Computed values

We ran transition-state theory on r2SCAN+rVV10 (no better than guessing on published processes) on the initial uptake of (cyclopentadienyl)tris(dimethylamido)hafnium after the inhibitor butylamine (100 Pa; a layer with a one-molecule gap in each cell wherever it stays) on clean (0001) surface of ruthenium in comparison with amorphous HfO₂ bearing 6.7 OH per square nanometer (partial pressure of the precursor: 10 Pa) (remark: this method missed its lab check on sticking probabilities; first steps on ideal surfaces, not a film's selectivity; one patch of a glass that a learned potential made; this approach missed its lab check on selectivity; uptake on Ru(0001) may be too high) and found that its log10 of the uptake rate ratio of Ru(0001) to HfO₂ at 150 °C is 0.0.